First-principles data

Within MACE-MPA-0 (machine-learned potential), Y2MnNi4Sb3 (P-4m2) (remark: without LO-TO splitting) is found to have a highest phonon wavenumber at q = 0 (without LO–TO splitting) of 260 cm⁻¹.